Within harmonic transition-state theory on r²SCAN+rVV10//rev-vdW-DF2, the decomposition of surface-bound MoO₂Br₂ to surface-bound MoOBr₂ and oxygen adatom on Mo(110) (remark: the same calculation in rev-vdW-DF2 missed its lab check on barriers; it probably has a faster way to split; further bonds break past the saddle) is found to have a lg(k_fwd/s⁻¹) at 200 °C of 9.1, a lg(k_fwd/s⁻¹) at 300 °C of 9.7, a lg(k_fwd/s⁻¹) at 400 °C of 10.2, a log10 of the site-normalized backward rate constant in s⁻¹ at unit coverages, 300 °C of 7.7 and a base-10 logarithm of the reactive sticking coefficient at 300 °C of 0.0.
Al(CH₃CH(CH₂)CH₃)(Me-amd) dissociation to Al(CH₃CH(CH₂)CH₃) + Me-amd on Al₃Sc(111) (Al/Sc-terminated, all species adsorbed) (Me-amd: N,N'-dimethylacetamidinate) was studied in harmonic transition-state theory on rev-vdW-DF2 (remark: this method missed its lab check on barriers; DFT didn't follow the whole path), where its lg(k_fwd/s⁻¹) at 200 °C equals 7.4, its lg(k_fwd/s⁻¹) at 300 °C equals 8.1, its lg(k_fwd/s⁻¹) at 400 °C equals 8.6 and its log10 of the site-normalized backward rate constant in s⁻¹ at unit coverages, 300 °C equals 9.4.
SiF* dissociation to F* + Si* over Si-terminated NiSi₂(111) was studied in harmonic transition-state theory on RPBE//rev-vdW-DF2, where its lg(k_fwd/s⁻¹) at 200 °C equals 7.1, its lg(k_fwd/s⁻¹) at 300 °C equals 8.1, its lg(k_fwd/s⁻¹) at 400 °C equals 8.7 and its log10 of the site-normalized backward rate constant in s⁻¹ at unit coverages, 300 °C equals 2.6.
the reaction CH2CHCH2* → CH2CCH2* + H* on Ir(211) was studied in harmonic transition-state theory on optB88-vdW//rev-vdW-DF2 (remark: the same calculation in rev-vdW-DF2 missed its lab check on barriers), where its lg(k_fwd/s⁻¹) at 200 °C equals 5.3, its lg(k_fwd/s⁻¹) at 300 °C equals 6.6, its lg(k_fwd/s⁻¹) at 400 °C equals 7.4 and its log10 of the site-normalized backward rate constant in s⁻¹ at unit coverages, 300 °C equals 7.7.